Simulation summary

[DFT (PBEsol)] α-cristobalite SiO2(101) surface with 4.9 single silanol groups per nm², band of the C-H stretch of CH2 bonded to C and N (mixed with the antisymmetric C-H stretch of CH2 bonded to two C; the highest in wavenumber of 3 such; one mode per cell) at the reacting site after the step O-H* + SiMe3(NC4H8) → O-SiMe2(NC4H8)* + CH4, cell area 1.6 nm² (remark: not checked against measurements; the product may have lower forms; rough, from few k-points): in-plane infrared intensity I_x + I_y per cell = 2.4 km/mol